Simulation summary

The (100) surface of Sr-Mg-Rh compound SrMg2Rh2 (space group P4/mbm, no. 127) (3.9 Å thick film) was studied in PBEsol+DMFT, where its computed band gap equals 0.00 eV.